DFT results

When Hf6CuAg5 in Cmm2 is calculated with vdW-DF-cx (remark: doubtful: it includes the strain energy of another functional's geometry), the ΔHf is -0.13 eV per atom.
We ran mBEEF on Ba3CaSbTe2Cl in Immm, #71 and found that its ΔHf is -1.88 eV per atom.
When Be3Hg2ZnS6 in P3m1, #156 is calculated with PET-OMAD-S (machine-learned potential), the ΔHf is -0.64 eV per atom.
When AlLaNi2As2 in P-3m1, #164 is calculated with SevenNet-0 (machine-learned potential), the ΔHf is -0.73 eV per atom.
We ran TPSS on Ca2HgSi in Fm-3m, #225 and found that its ΔHf is -0.52 eV per atom.
We ran MACE-MPA-0 (machine-learned potential) on YMn2SiP in I4mm, #107 and found that its ΔHf is -0.84 eV per atom.
We ran PET-MAD-S 1.6+D3(BJ) (machine-learned potential) on InAt3 in C2/m, #12 and found that its ΔHf is -0.64 eV per atom.
We ran HSE06 on BaPO3 in C2/m and found that its ΔHf is -2.00 eV per atom.
We ran r2SCAN+rVV10 on Mn2Ge2STe3 in R3m, #160 (remark: not the ground state) and found that its ΔHf is -0.34 eV per atom.
We ran HSE06 on Mg2CdAu3Zn2 in Immm and found that its ΔHf is -0.34 eV per atom.
We ran r2SCAN+SOC on Nb4C3N in Fmm2 and found that its ΔHf is -0.54 eV per atom.
When Sr2MgCrO6 in I4/m is calculated with HSE06 (remark: doubtful), the ΔHf is -2.29 eV per atom.